First-principles data

According to r²SCAN, KCa2InBr6 (space group R3) has a static dielectric constant ε_0 of 10.